Simulation summary

At the GGA-PBEsol level, trigonal Ge5Si [#156] (+2.25% biaxial strain parallel to (11-20)) shows a lowest optical phonon at the zone centre (negative if imaginary) of 56.79 cm⁻¹.

At the GGA-PBEsol level, rhombohedral ordered Al0.5In0.5N [#166] shows a density of 6.778 g/cm³, a mean distance to the nearest neighbour of 2.139 Å, a lattice constant a of 3.074 Å, a lattice constant c of 15.25 Å and a mean distance from the Al site to its 6 nearest neighbours of 2.091 Å.

According to GGA-PBEsol, Heusler ZrCu2Al has a volume of 14.7 Å³/atom.

According to GGA-PBEsol, In2AlP3 [I-4m2] has a bulk modulus of 73 GPa.